Calculations on the (100) surface of Hf2AlSi2 (space group Immm) (3.8 Å film) with r2SCAN+rVV10+SOC (remark: doubtful: the cells may differ in a second way, such as a distortion that only some of them made, so their differences needn't come from the stated change) yield a density of states within about 0.2 eV of the Fermi level of 0.649 states/eV per atom. Calculations on Zn2Zr3La2 (space group R3m) with PBEsol yield a density of states within about 0.2 eV of the Fermi level of 0.793 states/eV per atom, a shear modulus (Hill average) of 30.18 GPa, a Young's modulus (Hill average) of 78.62 GPa, an elastic constant C11 of 128.1 GPa, an elastic constant C12 of 57.77 GPa and an elastic constant C13 of 33.21 GPa. With PBEsol, we obtain for the (110) surface of ordered Mg0.5Zn2.5Hf2 (space group P4/mmm) (4.6 Å slab) a density of states within about 0.2 eV of the Fermi level of 1.074 states/eV per atom. Calculations on TaNbWRu (space group F-43m) with r2SCAN (remark: doubtful) yield a density of states within about 0.2 eV of the Fermi level of 0.397 states/eV per atom. Calculations on the (110) surface of Rh5Mg4Ge (space group P4/mmm) (8.6 Å slab) with r2SCAN+D3(BJ)-ATM+SOC yield a density of states within about 0.2 eV of the Fermi level of 0.667 states/eV per atom. With HISS, we obtain for the (100) surface of Ag3Mg4 (space group I4/mmm) (6.6 Å slab) a density of states within about 0.2 eV of the Fermi level of 0.225 states/eV per atom. With r2SCAN, we obtain for the (010) surface of Sc6GeS5 (space group C2/m) (11.0 Å slab) a density of states within about 0.2 eV of the Fermi level of 0.518 states/eV per atom. With HSE06, we obtain for Sn2Ta (space group P6_422) a density of states within about 0.2 eV of the Fermi level of 0.410 states/eV per atom. Calculations on Ta3HfC2As2 (space group P3m1) with r2SCAN yield a density of states within about 0.2 eV of the Fermi level of 0.243 states/eV per atom. With PBEsol, we obtain for a (110) surface slab of NiRh2Cs2S4 (with a thickness of about 8 Å, orientation given in the ordered crystal's own axes) a density of states within about 0.2 eV of the Fermi level of 0.840 states/eV per atom, a spin polarisation near the Fermi level of 11.26 % and a largest spin moment on one atom of 0.489 μB. With HSE06, we obtain for the (100) surface of Zr3GaO (space group Cmcm) (6.9 Å film) a density of states within about 0.2 eV of the Fermi level of 0.467 states/eV per atom. With HISS, we obtain for the (001) surface of ordered CoSn0.5Ge0.5 (space group P2_1/c) (10.7 Å slab) a density of states within about 0.2 eV of the Fermi level of 0.228 states/eV per atom, a spin polarisation near the Fermi level of 30.56 % and a largest spin moment on one atom of 1.899 μB. Calculations on the (100) surface of Al2Pt5Mg (space group I4/mmm) (4.0 Å slab) with HSE12 yield a density of states within about 0.2 eV of the Fermi level of 0.297 states/eV per atom. Calculations on the (100) surface of ZrNbSn (space group I4/mmm) (8.0 Å film) with PBEsol yield a density of states within about 0.2 eV of the Fermi level of 1.272 states/eV per atom. Calculations on the (100) surface of AlZn2SrSi (space group I4mm) (8.5 Å slab) with SG4 yield a density of states within about 0.2 eV of the Fermi level of 0.433 states/eV per atom. With SOGGA, we obtain for RbDyO2 (space group R-3m) a density of states within about 0.2 eV of the Fermi level of 1.270 states/eV per atom, a mean Fermi velocity of 0.464 10⁵ m/s, a spin polarisation near the Fermi level of -100 % and a largest spin moment on one atom of 4.812 μB. Calculations on AlB2 (space group P6/mmm) with LDA yield a density of states within about 0.2 eV of the Fermi level of 0.124 states/eV per atom. With PBEsol, we obtain for the (11-20) surface of Cu2NiCo4 (space group R3m) (6.1 Å slab) a density of states within about 0.2 eV of the Fermi level of 1.051 states/eV per atom, a spin polarisation near the Fermi level of -68.67 % and a largest spin moment on one atom of 1.903 μB. With TASK, we obtain for a sheet of MnSnSe4 (space group P2/m) (3 layers) a density of states within about 0.2 eV of the Fermi level of 0.136 states/eV per atom, a spin polarisation near the Fermi level of 89.62 % and a largest spin moment on one atom of 3.751 μB. With vdW-DF3-opt1, we obtain for the (10-10) surface of Zn4Au3Rh2 (space group P-3m1) (3.7 Å slab) (remark: doubtful) a density of states within about 0.2 eV of the Fermi level of 0.371 states/eV per atom. Calculations on the (100) surface of Al3Ir2Ca2 (space group C2/m) (9.4 Å slab) with N12 yield a density of states within about 0.2 eV of the Fermi level of 0.589 states/eV per atom. With GAM, we obtain for Ga3PdSc4 (space group P4/mmm) a density of states within about 0.2 eV of the Fermi level of 0.532 states/eV per atom. With r2SCAN+SOC, we obtain for the (110) surface of AuPdCa2 (space group Fm-3m) (5.0 Å slab) (remark: doubtful) a density of states within about 0.2 eV of the Fermi level of 0.447 states/eV per atom. With mBEEF, we obtain for the (11-20) surface of ordered HfAs0.5P0.5 (space group R3m) (9.1 Å slab) a density of states within about 0.2 eV of the Fermi level of 0.413 states/eV per atom.